DFT results

Formula  System  Functional  Remark  Result
AlH2(acac) adsorbed on Al-terminated RuAl(100)  acac: acetylacetonate  RPBE//rev-vdW-DF2  the same calculation in rev-vdW-DF2 missed its lab check  Ead (negative = bound) -1.44 eV; formation energy referenced to solid Al and gas-phase CH₄, H₂O and H₂ 3.75 eV
one Ir atom on free-standing monolayer 1H-MoS2 with one S vacancy in the upper face, at 6% biaxial tension  where it lands from above  r²SCAN+rVV10  -  net Bader charge of Ir -0.42 e; Hirshfeld magnetic moment of Ir 0.38 Bohr magnetons; net spin moment 1 Bohr magnetons; shortest iridium–molybdenum distance 2.48 Å